First-principles data

1. ordered Mg₀.₅Zn₀.₅O (No. 156), P3m1 site ordering, fraction of unlike pairs = 50%: rigid-ion Morse (force field) total energy minus that of the P3m1 configuration in which 38% of pairs are unlike -0.117 meV/atom
2. ordered Mg₀.₅Zn₀.₅Se (No. 156), P3m1 site ordering, fraction of unlike pairs = 50%: LDA total energy minus that of the P3m1 configuration in which 38% of pairs are unlike 2.054 meV/atom
3. ordered Mg₀.₃₇₅Zn₀.₆₂₅O (No. 156), P3m1 site ordering, fraction of unlike pairs = 12%: PBEsol total energy minus that of the P3m1 configuration in which 38% of pairs are unlike 3.023 meV/atom
4. ordered Ga₀.₅Al₀.₅P (No. 156), P3m1 site ordering, fraction of unlike pairs = 12%: HSEsol (remark: doubtful: it includes the strain energy of another functional's geometry) total energy minus that of the P3m1 configuration in which 38% of pairs are unlike -1.278 meV/atom